stishovite (silica) (P4_2/mnm), (001) face, thickness t = 4.0 Å by r²SCAN+D4 (remark: doubtful: it includes the strain energy of another functional's geometry) => surface energy σ 3.5 J m-2; vs lab value: SiO2 (amorphous): mean surface energy 0.259 J/m² (296 K, surface in air, HF solution calorimetry)
(100)-oriented orthorhombic SnGeO4 surface (Pmn2_1), thickness t = 7.7 Å by GGA-PBE => surface energy σ 1.6 J m-2
InGa2N3 (Cmc21), (100) surface, 10.0 Å film by PET-OMat-S (machine-learned potential) => surface energy σ 1.5 J m-2
(11-20)-oriented gamma-molybdenum monocarbide surface (P-6m2), thickness t = 8.7 Å by GGA-PBE (remark: doubtful: it includes the strain energy of another functional's geometry) => surface energy σ 3.4 J m-2
Ti3Al (P63/mmc), (0001) surface, 6.9 Å film by GGA-PBE (remark: doubtful: it includes the strain energy of another functional's geometry) => surface energy σ 2.0 J m-2
(110)-oriented chalcopyrite copper gallium telluride surface, thickness t = 8.6 Å by PET-OMAD-S (machine-learned potential) => surface energy σ 0.4 J m-2
(100)-oriented tetragonal zirconia surface, thickness t = 10.8 Å by PET-OMAD-S (machine-learned potential) => surface energy σ 1.2 J m-2; vs lab value: ZrO2 (tetragonal, P42/nmc): mean surface energy 0.9 J/m² (nanostructure, surface enthalpy, nanocrystalline samples, area from XRD crystallite size, oxide melt solution calorimetry)
(11-20)-oriented trigonal Ga3NAs2 surface (P3m1), thickness t = 7.4 Å by DFT-LDA => surface energy σ 0.4 J m-2
(100)-oriented orthorhombic Ag3Sn surface, thickness t = 4.8 Å by DFT-LDA => surface energy σ 1.1 J m-2
(10-10)-oriented epsilon-tantalum nitride surface (P-62m), thickness t = 7.5 Å by GGA-PBEsol => surface energy σ 3.0 J m-2
(110)-oriented indium phosphide surface, thickness t = 4.2 Å by r²SCAN => surface energy σ 0.6 J m-2; vs lab value: surface energy 0.86 J/m² ((110) face, fracture surface energy)
(010)-oriented orthorhombic HfWO4 surface (Pmn2_1), thickness t = 9.8 Å by GGA-PBE => surface energy σ 1.0 J m-2
(010)-oriented orthorhombic hafnium silicate surface (Cmmm), thickness t = 6.5 Å by SevenNet-0 (machine-learned potential) => surface energy σ 0.9 J m-2
(001)-oriented monoclinic Nb5Se2S2 surface (C2/m), thickness t = 13.8 Å by GGA-PBEsol => surface energy σ 0.9 J m-2
WC-type MoN (P-6m2), (11-20) surface, 7.2 Å film by PET-OMat-S (machine-learned potential) => surface energy σ 1.7 J m-2
(10-10)-oriented hexagonal rubidium graphite surface (P6/mmm), thickness t = 8.6 Å by DFT-LDA (remark: doubtful: it includes the strain energy of another functional's geometry) => surface energy σ 3.0 J m-2
Ta (Im-3m), (110) surface, 11.6 Å film by GGA-PBEsol => surface energy σ 2.6 J m-2; vs lab value: Ta (bcc, Im-3m): mean surface energy 2.8 J/m²
(11-20)-oriented rhombohedral cadmium hafnate surface (R3c), thickness t = 8.3 Å by r²SCAN => surface energy σ 1.4 J m-2
(010)-oriented orthorhombic Zr2CSi surface (Pmc2_1), thickness t = 5.0 Å by r²SCAN => surface energy σ 2.1 J m-2
(010)-oriented orthorhombic PdNiSi2 surface (Pmc2_1), thickness t = 17.5 Å by PET-OMat-S (machine-learned potential) => surface energy σ 1.5 J m-2
(100)-oriented orthorhombic SiGeO4 surface (Cmmm), thickness t = 6.1 Å by PW91 (remark: doubtful: it includes the strain energy of another functional's geometry) => surface energy σ 0.8 J m-2
(100)-oriented tetragonal calcium diazenide surface (I4/mmm), thickness t = 5.3 Å by GGA-PBEsol => surface energy σ 0.7 J m-2
(100)-oriented arsenopyrite iron arsenic sulfide surface, thickness t = 15.6 Å by r²SCAN (remark: doubtful: it includes the strain energy of another functional's geometry) => surface energy σ 1.2 J m-2
(11-20)-oriented trigonal MoSi3C4 surface (P3m1), thickness t = 7.7 Å by GGA-PBEsol => surface energy σ 2.5 J m-2
(100)-oriented monoclinic Pb4Se3Te surface (C2/m), thickness t = 14.3 Å by PET-OMat-S (machine-learned potential) (remark: doubtful: the cells may differ in a second way, such as a distortion that only some of them made, so their differences needn't come from the stated change) => surface energy σ 0.4 J m-2
(11-20)-oriented rhombohedral WRu surface (R-3m), thickness t = 8.3 Å by r²SCAN+SOC (remark: doubtful: it includes the strain energy of another functional's geometry) => surface energy σ 2.9 J m-2
(110)-oriented cubic AuAlGa surface (F-43m), thickness t = 10.6 Å by r²SCAN+D3(BJ) (remark: doubtful: it includes the strain energy of another functional's geometry) => surface energy σ 1.4 J m-2
zhangpeishanite (BaFCl), (100) face, thickness t = 6.5 Å by r²SCAN => surface energy σ 0.5 J m-2
WTiO4 (Pmma), (100) surface, 5.9 Å film by SevenNet-l3i5 (machine-learned potential) => surface energy σ 0.6 J m-2
alpha-quartz BeF2 (P3121), (0001) surface, 7.0 Å film by PBE+D3 (remark: doubtful: it includes the strain energy of another functional's geometry) => surface energy σ 0.9 J m-2
(110)-oriented orthorhombic lithium metasilicate surface (Cmc2_1), thickness t = 14.0 Å by r²SCAN => surface energy σ 1.1 J m-2
damiaoite (PtIn2), (111) face, thickness t = 14.9 Å by GGA-PBE => surface energy σ 0.7 J m-2